compound	symmetry	system	functional	remark	result
Ca$_3$AlO$_4$F	I4/mcm	in the Sr$_3$AlO$_4$F lattice	r2SCAN	-	computed minimum direct energy gap 4.563 eV
ordered CsSr$_{0.5}$Ca$_{0.5}$I$_3$	Fm$\bar{3}$m	-	PET-MAD-S 1.6 (machine-learned potential)	-	bulk elastic modulus 15 GPa
In2STeSe	Cc	-	r2SCAN-L	-	formation energy -0.57 eV atom⁻¹
ordered Cs$_{0.25}$Rb$_{0.75}$Sr$_{0.5}$Ca$_{0.5}$As	Fmm2	under an applied pressure of 0.5 GPa	PBEsol	-	lowest zone-centre optic mode frequency (negative when imaginary) 30.91 cm⁻¹
Hg$_6$S$_3$Se$_2$Te	P3m1	-	MACE-MPA-0 (machine-learned potential)	without LO-TO splitting	maximum zone-center phonon frequency (no LO-TO splitting) 241 cm⁻¹
ordered Rb$_{0.5}$K$_{0.5}$TlBr$_{0.5}$Cl$_{1.5}$	Pm	-	LDA	-	energy relative to the composition-weighted average of RbKTl$_2$Cl$_4$ and RbKTl$_2$Br$_4$ in their P2/m forms 1.451 meV atom⁻¹
NiAuIn$_4$	P4/mmm	-	r2SCAN	doubtful	DOS within ~0.4 eV of E$_F$ 0.392 states/eV per atom
Cd$_2$In$_2$O$_5$	R3m	-	SCAN+rVV10	doubtful: it includes the strain energy of another functional's geometry	formation energy -1.53 eV atom⁻¹
ordered ScTe$_{0.5}$Se$_{1.5}$	P1	(010) biaxial strain, ε = -1.5%	PET-OMat-S (machine-learned potential)	-	average volume per atom 26.0 Å3/atom
ordered CoSi$_{1.5}$Ge$_{0.5}$	Pn$\bar{3}$m	-	r2SCAN	-	density 5.867 g/cm^3; average distance from each atom to its closest neighbor 2.329 Å; a-axis length 5.378 Å; mean separation ⟨d⟩ between silicon and its 4 closest neighbors 2.329 Å; mean separation ⟨d⟩ between germanium and its 4 closest neighbors 2.329 Å
GaScInN$_3$	Imm2	-	PBEsol	-	computed minimum direct energy gap 1.443 eV
ZnCdHgSe$_2$Te	Cm	-	Stillinger-Weber (force field)	-	speed of sound (shear waves, polycrystal) 1.819 km s⁻¹; θ$_D$^el 200.4 K
Zr$_6$WPt	I4/mmm	-0.8% axial strain in the [110] direction	PBEsol	-	lowest zone-centre optic mode frequency (negative when imaginary) 98.56 cm⁻¹
Sr$_3$Ca$_3$CoCu$_2$Al$_3$	Cm	under an applied pressure of 1 GPa	HSE03+SOC	-	average volume per atom 30.0 Å3/atom
Rh$_3$Ru	Pm$\bar{3}$m	in the Rh$_3$Co lattice	HSE06	without LO-TO splitting	maximum zone-center phonon frequency (no LO-TO splitting) 234 cm⁻¹
TiVSn$_2$O$_8$	Immm	-	MS-B86bl	doubtful: it includes the strain energy of another functional's geometry	formation energy -2.05 eV atom⁻¹